Simulation summary

Cu2CdTiSe4 (No. 121) / GGA-PBE (remark: doubtful: it includes the strain energy of another functional's geometry) / enthalpy of formation: -0.57 eV per atom